We ran RPBE on Sn on Co's site in CoSi2 (space group Fm-3m) (remark: not checked against measurements) and found that its formation energy relative to that of Sn's most stable site (extreme Co-rich limit, where a native defect costs no energy) is 1.78 eV, its formation energy relative to that of Sn's most stable site (extreme Si-rich limit, where a native defect costs no energy) is 0.42 eV and its formation energy relative to that of Sn's most stable site (chemical potentials midway between their two extremes) is 1.10 eV.